Relaxed structures from a DFT study of interstitial Be at the Sb core of the 90° Shockley partial in GaSb (F-43m)

They can include metastable forms and reference structures, such as a clean host or a free molecule. Learned potentials proposed many of the starting structures, and made any amorphous part.

The defect in the dipole's cell (BeGa288Sb288), relaxed in r2SCAN:
577
Lattice="21.2393 -21.3152 0.0118 23.7565 21.3152 -0.032 0 0 17.3492" pbc="T T T"
Sb 22.131 -18.21 0.02
Ga 24.605 -17.316 0.016
Sb 24.491 -14.661 0.01
Sb 16.994 -14.625 0.011
Ga 19.503 -13.741 0.016
Ga 26.955 -13.733 0.003
Sb 11.885 -11.104 0.021
Sb 19.451 -11.081 0.011
Sb 26.907 -11.096 -0.001
Ga 21.959 -10.203 0.007
Sb 21.979 -7.544 0.007
Ga 31.869 -6.775 0.009
Ga 24.484 -6.657 0
Ga 9.304 -6.626 0.019
Ga 16.98 -6.644 0.001
Sb 31.918 -4.153 -0.005
Sb 9.213 -3.962 0.022
Sb 17.098 -3.983 -0.005
Sb 24.593 -3.997 -0.001
Sb 39.168 -4.025 0.027
Ga 4.152 -3.108 0.022
Ga 19.647 -3.104 -0.001
Sb 19.999 -0.456 0
Sb 41.362 -0.452 -0.006
Ga 1.247 0.448 0.045
Ga 38.861 0.446 0.009
Sb 22.855 3.108 -0.005
Sb 38.39 3.091 -0.013
Sb 15.521 3.237 -0.001
Ga 33.12 3.826 0.028
Ga 25.383 4.008 -0.008
Ga 40.884 4.034 -0.01
Ga 17.996 4.065 0
Sb 33.121 6.544 0.018
Sb 18.066 6.698 0.002
Sb 25.502 6.665 -0.005
Ga 28.028 7.537 -0.002
Ga 35.636 7.514 -0.01
Ga 20.549 7.577 -0.006
Sb 20.571 10.225 0
Sb 28.067 10.202 -0.002
Ga 15.602 11.073 0.021
Ga 23.06 11.115 -0.008
Ga 30.586 11.081 0.009
Sb 23.021 13.77 -0.006
Sb 30.559 13.753 -0.004
Ga 18.028 14.636 0.007
Ga 25.515 14.655 -0.01
Sb 25.411 17.312 -0.012
Ga 20.389 18.201 0.001
Ga 34.367 -3.222 0.093
Sb 33.936 -0.627 0.104
Sb 3.786 -0.451 0.106
Ga 8.605 0.427 0.082
Sb 15.566 13.715 0.058
Ga 14.945 0.679 0.342
Ga 12.659 0.665 1.342
Be 35.459 0.485 1.65
Sb 13.225 -3.863 2.005
Sb 11.883 3.157 2.025
Sb 30.631 -11.096 2.141
Ga 13.172 -6.552 2.096
Ga 15.852 -3.045 2.143
Sb 30.903 -0.545 2.14
Ga 26.24 0.459 2.102
Ga 7.041 4.053 2.124
Ga 14.292 4.151 2.132
Ga 9.425 7.592 2.096
Sb 18.406 -18.185 2.189
Ga 20.894 -17.292 2.19
Sb 20.764 -14.639 2.182
Sb 28.198 -14.624 2.154
Ga 15.696 -13.777 2.185
Ga 23.255 -13.758 2.177
Sb 15.662 -11.094 2.173
Sb 23.2 -11.104 2.173
Ga 33.133 -10.279 2.159
Ga 10.625 -10.171 2.192
Ga 18.186 -10.199 2.183
Ga 25.687 -10.213 2.172
Sb 33.113 -7.654 2.159
Sb 25.696 -7.563 2.17
Sb 10.634 -7.473 2.181
Sb 18.21 -7.528 2.188
Ga 20.737 -6.654 2.178
Ga 28.187 -6.696 2.159
Ga 35.563 -6.715 2.24
Sb 5.459 -3.976 2.2
Sb 20.853 -3.991 2.184
Sb 28.261 -4.043 2.158
Ga 30.761 -3.224 2.159
Ga 23.378 -3.093 2.167
Ga 37.936 -3.1 2.188
Ga 7.965 -3.025 2.234
Sb 16.407 -0.43 2.243
Sb 23.697 -0.442 2.158
Sb 37.592 -0.448 2.158
Ga 18.895 0.453 2.2
Ga 42.542 0.478 2.161
Sb 34.482 2.851 2.181
Sb 4.606 3.098 2.175
Sb 19.148 3.109 2.17
Sb 26.637 3.1 2.15
Ga 29.218 3.947 2.15
Ga 37.092 3.917 2.183
Ga 21.644 4.008 2.166
Sb 29.304 6.623 2.156
Sb 36.92 6.602 2.16
Sb 21.762 6.665 2.163
Sb 14.355 6.761 2.165
Ga 31.855 7.471 2.184
Ga 16.846 7.575 2.17
Ga 24.262 7.564 2.162
Sb 16.851 10.21 2.179
Sb 24.304 10.223 2.163
Sb 31.877 10.173 2.172
Ga 19.325 11.106 2.166
Ga 26.811 11.112 2.162
Sb 19.283 13.755 2.167
Sb 26.788 13.775 2.162
Ga 21.761 14.647 2.163
Ga 29.298 14.674 2.167
Sb 21.651 17.299 2.159
Ga 24.124 18.195 2.154
Sb 23.797 20.855 2.167
Sb 35.511 -4.066 2.295
Ga 5.095 0.455 2.258
Sb 7.684 -0.361 2.42
Ga 33.342 0.252 2.682
Sb 12.668 -0.381 3.871
Ga 12.077 -2.976 4.228
Ga 10.68 4.107 4.224
Sb 10.663 6.736 4.249
Sb 24.49 -14.659 4.347
Ga 26.967 -13.772 4.338
Sb 19.456 -11.09 4.345
Sb 26.907 -11.127 4.335
Ga 29.388 -10.26 4.317
Ga 14.395 -10.163 4.332
Ga 21.962 -10.211 4.342
Sb 21.981 -7.554 4.341
Sb 29.371 -7.629 4.327
Sb 14.407 -7.468 4.305
Ga 31.871 -6.859 4.327
Ga 24.48 -6.661 4.338
Sb 31.852 -4.243 4.327
Sb 24.586 -4.006 4.333
Sb 39.199 -4.019 4.332
Ga 19.609 -3.083 4.349
Ga 27.088 -3.123 4.329
Sb 27.311 -0.466 4.325
Sb 41.36 -0.443 4.327
Ga 29.786 0.43 4.303
Ga 1.263 0.458 4.344
Ga 38.856 0.485 4.264
Sb 30.456 3.023 4.337
Sb 15.439 3.103 4.275
Sb 22.866 3.11 4.331
Sb 8.213 3.226 4.327
Ga 17.923 3.992 4.331
Ga 25.395 4.008 4.319
Ga 40.898 4.034 4.33
Sb 18.036 6.648 4.335
Sb 25.516 6.671 4.323
Ga 20.523 7.544 4.33
Ga 35.638 7.496 4.337
Ga 13.134 7.604 4.333
Ga 28.042 7.554 4.315
Sb 13.123 10.226 4.336
Sb 20.556 10.198 4.329
Sb 28.091 10.227 4.323
Ga 15.613 11.073 4.345
Ga 23.045 11.098 4.331
Ga 30.617 11.127 4.327
Sb 23.009 13.753 4.33
Sb 30.623 13.818 4.326
Ga 18.043 14.642 4.333
Ga 25.501 14.641 4.328
Sb 25.388 17.296 4.326
Ga 20.413 18.209 4.329
Sb 22.14 -18.204 4.36
Ga 24.615 -17.308 4.357
Sb 17.002 -14.63 4.353
Ga 19.509 -13.746 4.35
Sb 11.883 -11.117 4.354
Ga 16.953 -6.608 4.355
Ga 9.388 -6.506 4.358
Sb 17.037 -3.935 4.365
Sb 9.413 -3.795 4.362
Ga 4.118 -3.121 4.356
Sb 3.77 -0.461 4.359
Sb 19.97 -0.435 4.425
Ga 15.151 0.431 4.391
Ga 22.513 0.461 4.362
Sb 38.397 3.113 4.365
Ga 33.133 3.763 4.397
Sb 33.125 6.5 4.352
Sb 15.586 13.709 4.364
Ga 34.266 -3.308 4.514
Ga 8.795 0.659 4.695
Sb 33.77 -0.736 5.137
Ga 11.076 0.65 5.698
Sb 31.109 -0.691 6.292
Sb 37.73 -0.483 6.433
Sb 11.826 3.14 6.372
Ga 9.434 7.573 6.439
Sb 18.396 -18.196 6.539
Ga 20.886 -17.301 6.533
Sb 20.758 -14.646 6.525
Sb 28.195 -14.616 6.522
Ga 23.251 -13.765 6.52
Ga 15.721 -13.735 6.516
Sb 15.68 -11.068 6.498
Sb 23.194 -11.11 6.514
Sb 30.634 -11.106 6.483
Ga 33.12 -10.251 6.516
Ga 10.625 -10.176 6.519
Ga 18.201 -10.193 6.511
Ga 25.683 -10.222 6.502
Sb 25.689 -7.574 6.506
Sb 33.109 -7.625 6.522
Sb 10.632 -7.479 6.523
Sb 18.225 -7.532 6.506
Ga 20.747 -6.655 6.509
Ga 28.182 -6.721 6.499
Ga 13.166 -6.556 6.494
Sb 28.229 -4.079 6.504
Sb 5.431 -4.011 6.514
Sb 20.864 -3.998 6.504
Sb 13.211 -3.864 6.484
Ga 30.716 -3.291 6.482
Ga 7.924 -3.054 6.51
Ga 23.387 -3.1 6.505
Ga 37.974 -3.15 6.505
Sb 23.712 -0.449 6.523
Ga 26.209 0.483 6.511
Ga 42.577 0.471 6.486
Sb 4.605 3.11 6.517
Sb 19.123 3.099 6.505
Sb 26.624 3.119 6.492
Ga 14.31 4.007 6.461
Ga 21.634 3.996 6.496
Ga 29.187 3.995 6.48
Ga 37.079 4.004 6.535
Ga 7.05 4.064 6.524
Sb 14.335 6.657 6.48
Sb 21.755 6.658 6.498
Sb 29.288 6.657 6.49
Sb 36.966 6.665 6.507
Ga 16.816 7.544 6.499
Ga 24.26 7.55 6.492
Ga 31.84 7.489 6.496
Sb 16.837 10.19 6.511
Sb 24.299 10.209 6.496
Sb 31.872 10.185 6.491
Ga 19.32 11.082 6.494
Ga 26.807 11.091 6.492
Sb 19.288 13.731 6.488
Sb 26.776 13.753 6.493
Ga 21.762 14.645 6.5
Ga 29.282 14.644 6.488
Sb 21.659 17.301 6.497
Ga 24.133 18.203 6.499
Sb 23.858 20.87 6.506
Ga 35.596 -6.796 6.562
Sb 35.576 -4.166 6.612
Ga 15.803 -3.004 6.557
Sb 7.342 -0.438 6.617
Ga 4.864 0.447 6.568
Ga 18.663 0.458 6.585
Sb 34.563 3.048 6.611
Sb 16.063 -0.344 6.74
Ga 35.303 0.496 6.918
Sb 11.074 -0.414 8.205
Ga 30.084 0.447 8.549
Sb 14.442 -7.515 8.641
Ga 11.708 -3.007 8.555
Sb 27.51 -0.458 8.599
Ga 38.905 0.423 8.597
Sb 30.471 3.082 8.627
Ga 10.692 4.086 8.559
Sb 10.653 6.712 8.606
Ga 13.136 7.556 8.645
Sb 22.141 -18.208 8.703
Ga 24.613 -17.309 8.696
Sb 24.5 -14.652 8.688
Sb 16.985 -14.635 8.692
Ga 19.495 -13.747 8.693
Ga 26.965 -13.72 8.679
Sb 11.884 -11.097 8.695
Sb 19.448 -11.085 8.687
Sb 26.924 -11.078 8.674
Ga 14.407 -10.192 8.67
Ga 21.957 -10.205 8.682
Ga 29.415 -10.212 8.652
Sb 29.424 -7.567 8.667
Sb 21.979 -7.545 8.683
Ga 24.485 -6.657 8.677
Ga 31.917 -6.71 8.685
Ga 9.302 -6.626 8.691
Ga 16.978 -6.643 8.677
Sb 31.963 -4.061 8.682
Sb 39.208 -4.087 8.656
Sb 9.211 -3.961 8.696
Sb 17.096 -3.983 8.671
Sb 24.594 -3.996 8.678
Ga 4.153 -3.113 8.701
Ga 19.643 -3.102 8.677
Ga 27.102 -3.101 8.669
Sb 19.993 -0.454 8.68
Sb 41.399 -0.461 8.654
Ga 1.269 0.45 8.745
Ga 22.502 0.467 8.669
Sb 8.276 3.104 8.662
Sb 22.854 3.112 8.669
Sb 38.37 3.059 8.691
Sb 15.521 3.236 8.672
Ga 33.075 3.905 8.707
Ga 25.384 4.013 8.664
Ga 40.864 4.022 8.678
Ga 17.995 4.069 8.672
Sb 33.106 6.595 8.676
Sb 18.065 6.703 8.67
Sb 25.502 6.669 8.667
Ga 28.028 7.54 8.667
Ga 35.636 7.523 8.669
Ga 20.549 7.58 8.667
Sb 13.127 10.183 8.652
Sb 20.569 10.228 8.67
Sb 28.065 10.203 8.667
Ga 15.61 11.05 8.688
Ga 23.06 11.111 8.667
Ga 30.588 11.074 8.665
Sb 15.584 13.685 8.723
Sb 30.559 13.749 8.662
Sb 23.021 13.765 8.669
Ga 18.052 14.588 8.659
Ga 25.516 14.651 8.666
Sb 25.412 17.308 8.667
Ga 20.408 18.188 8.667
Ga 34.465 -3.266 8.824
Sb 3.8 -0.454 8.795
Ga 8.604 0.425 8.758
Ga 14.944 0.678 9.016
Sb 35.005 -0.69 9.319
Ga 12.658 0.664 10.016
Sb 37.609 -0.645 10.64
Sb 13.224 -3.86 10.679
Sb 11.883 3.155 10.699
Sb 28.197 -14.625 10.829
Sb 15.654 -11.105 10.848
Sb 23.204 -11.1 10.846
Sb 30.628 -11.102 10.817
Ga 33.127 -10.29 10.829
Ga 25.693 -10.204 10.846
Sb 33.111 -7.666 10.834
Sb 25.711 -7.552 10.842
Ga 28.204 -6.675 10.832
Ga 13.172 -6.548 10.77
Sb 28.294 -4.018 10.832
Ga 38.003 -3.259 10.844
Ga 23.378 -3.091 10.843
Ga 15.851 -3.042 10.818
Sb 31.079 -0.502 10.776
Sb 23.712 -0.44 10.831
Ga 26.264 0.461 10.781
Ga 42.517 0.47 10.844
Sb 19.149 3.115 10.844
Sb 26.635 3.106 10.823
Ga 36.945 3.859 10.839
Ga 21.646 4.015 10.842
Ga 29.207 3.962 10.831
Ga 7.042 4.052 10.8
Ga 14.293 4.149 10.806
Sb 29.299 6.636 10.83
Sb 36.894 6.569 10.83
Sb 21.761 6.672 10.84
Sb 14.356 6.757 10.839
Ga 9.423 7.587 10.771
Ga 16.848 7.569 10.845
Ga 24.263 7.565 10.839
Sb 24.303 10.223 10.84
Sb 31.871 10.197 10.841
Ga 19.328 11.1 10.844
Ga 26.812 11.109 10.837
Sb 19.284 13.746 10.848
Sb 26.787 13.772 10.839
Ga 21.761 14.64 10.84
Ga 29.3 14.664 10.84
Sb 21.65 17.292 10.837
Ga 24.122 18.192 10.833
Sb 18.404 -18.192 10.865
Ga 20.893 -17.293 10.867
Sb 20.762 -14.641 10.857
Ga 15.666 -13.792 10.858
Ga 23.255 -13.755 10.851
Ga 10.624 -10.162 10.865
Ga 18.178 -10.206 10.857
Sb 10.634 -7.466 10.855
Sb 18.207 -7.533 10.862
Ga 35.586 -6.823 10.931
Ga 20.734 -6.655 10.853
Sb 5.46 -3.983 10.877
Sb 20.853 -3.992 10.859
Ga 30.79 -3.162 10.851
Ga 7.965 -3.028 10.911
Sb 16.405 -0.427 10.919
Ga 5.101 0.453 10.943
Ga 18.891 0.459 10.878
Sb 34.294 3.007 10.919
Sb 4.609 3.096 10.853
Ga 31.842 7.505 10.858
Sb 16.854 10.201 10.856
Sb 23.781 20.852 10.852
Sb 35.565 -4.196 11.007
Sb 7.688 -0.363 11.1
Ga 33.534 0.445 11.179
Sb 12.667 -0.38 12.547
Ga 12.077 -2.975 12.903
Ga 29.888 0.422 12.932
Ga 38.653 0.448 12.949
Ga 10.68 4.103 12.899
Sb 10.662 6.731 12.923
Sb 22.143 -18.207 13.032
Ga 24.617 -17.307 13.031
Sb 24.49 -14.658 13.02
Sb 16.98 -14.649 13.02
Ga 19.492 -13.76 13.021
Ga 26.966 -13.769 13.012
Sb 11.885 -11.104 13.026
Sb 19.45 -11.099 13.018
Sb 26.908 -11.124 13.009
Ga 29.389 -10.253 12.991
Ga 14.397 -10.155 13.004
Ga 21.958 -10.215 13.014
Sb 21.983 -7.555 13.012
Sb 29.376 -7.621 13
Sb 14.409 -7.463 12.978
Ga 31.875 -6.845 12.999
Ga 24.484 -6.657 13.007
Ga 16.954 -6.604 13.028
Ga 9.388 -6.505 13.034
Sb 31.878 -4.229 12.996
Sb 39.203 -4.056 13.048
Sb 24.598 -4 13.002
Sb 17.039 -3.932 13.039
Sb 9.414 -3.795 13.038
Ga 4.116 -3.126 13.032
Ga 19.61 -3.08 13.023
Ga 27.101 -3.107 12.995
Sb 3.761 -0.465 13.037
Sb 27.384 -0.454 12.983
Sb 41.231 -0.462 12.953
Ga 1.249 0.453 13.024
Ga 22.521 0.462 13.033
Sb 30.439 3.048 13.02
Sb 15.44 3.104 12.951
Sb 22.868 3.112 13.006
Sb 38.334 3.097 12.995
Sb 8.214 3.223 13.002
Ga 17.924 3.994 13.008
Ga 25.398 4.007 12.999
Ga 40.858 4.006 12.988
Sb 18.036 6.65 13.014
Sb 25.518 6.671 13
Ga 20.522 7.549 13.01
Ga 35.636 7.513 13.003
Ga 13.133 7.597 13.006
Ga 28.044 7.555 12.998
Sb 13.12 10.217 13.008
Sb 20.553 10.204 13.014
Sb 28.091 10.228 13.001
Ga 15.617 11.039 13.034
Ga 23.044 11.098 13.01
Ga 30.617 11.127 13.011
Sb 23.006 13.754 13.012
Sb 30.624 13.818 13.005
Ga 18.044 14.612 13.026
Ga 25.499 14.638 13.006
Sb 25.384 17.294 13.004
Ga 20.404 18.201 13.002
Sb 19.975 -0.432 13.097
Ga 15.15 0.432 13.067
Ga 33.05 3.911 13.081
Sb 33.097 6.599 13.055
Sb 15.595 13.665 13.071
Ga 34.296 -3.282 13.153
Ga 8.799 0.657 13.372
Sb 33.81 -0.685 13.589
Ga 11.079 0.651 14.375
Sb 31.178 -0.678 14.956
Sb 11.828 3.14 15.048
Ga 42.483 0.458 15.135
Ga 14.311 4.009 15.137
Ga 9.432 7.569 15.111
Sb 18.381 -18.199 15.192
Ga 20.878 -17.306 15.196
Sb 20.751 -14.65 15.194
Sb 28.193 -14.619 15.196
Ga 23.246 -13.768 15.191
Ga 15.722 -13.731 15.186
Sb 15.682 -11.064 15.169
Sb 23.192 -11.111 15.187
Sb 30.63 -11.111 15.156
Ga 33.116 -10.258 15.185
Ga 10.626 -10.174 15.197
Ga 18.203 -10.191 15.184
Ga 25.681 -10.221 15.175
Sb 25.689 -7.57 15.177
Sb 33.097 -7.637 15.193
Sb 10.634 -7.478 15.199
Sb 18.228 -7.53 15.178
Ga 35.578 -6.79 15.237
Ga 20.751 -6.654 15.179
Ga 28.181 -6.708 15.168
Ga 13.168 -6.554 15.169
Sb 28.242 -4.063 15.168
Sb 5.433 -4.012 15.189
Sb 20.869 -3.996 15.174
Sb 13.213 -3.863 15.159
Ga 30.737 -3.282 15.154
Ga 37.936 -3.159 15.199
Ga 7.925 -3.055 15.185
Ga 23.394 -3.098 15.173
Ga 15.804 -3.003 15.231
Sb 37.66 -0.493 15.199
Sb 23.733 -0.45 15.185
Ga 4.865 0.446 15.238
Ga 26.238 0.474 15.165
Sb 4.605 3.108 15.19
Sb 19.124 3.099 15.181
Sb 26.625 3.115 15.175
Sb 34.545 3.093 15.22
Ga 21.635 3.995 15.172
Ga 29.184 3.992 15.166
Ga 37.065 4.017 15.187
Ga 7.05 4.062 15.197
Sb 14.334 6.658 15.156
Sb 21.756 6.657 15.174
Sb 29.289 6.656 15.176
Sb 36.967 6.677 15.171
Ga 16.817 7.54 15.183
Ga 24.261 7.549 15.17
Ga 31.833 7.514 15.214
Sb 16.838 10.184 15.205
Sb 24.3 10.209 15.173
Sb 31.868 10.201 15.19
Ga 19.316 11.089 15.185
Ga 26.808 11.091 15.172
Sb 19.279 13.741 15.195
Sb 26.776 13.753 15.17
Ga 29.283 14.643 15.167
Ga 21.754 14.651 15.179
Sb 21.645 17.309 15.18
Ga 24.122 18.205 15.174
Sb 23.797 20.867 15.161
Sb 35.538 -4.162 15.283
Sb 7.343 -0.439 15.292
Ga 18.665 0.458 15.257
Sb 16.064 -0.343 15.414
Ga 35.241 0.537 15.44
Sb 11.075 -0.414 16.881
Ga 11.71 -3.007 17.23
Ga 30.079 0.434 17.178
Ga 10.693 4.088 17.234
Ga 14.408 -10.195 17.343
Ga 29.395 -10.239 17.324
Sb 29.384 -7.604 17.338
Sb 14.443 -7.517 17.315
Ga 27.1 -3.102 17.335
Sb 27.497 -0.459 17.281
Ga 22.51 0.462 17.331
Sb 8.277 3.105 17.336
Sb 30.49 3.066 17.307
Sb 10.653 6.715 17.281
Ga 13.136 7.562 17.32
Sb 13.125 10.19 17.327
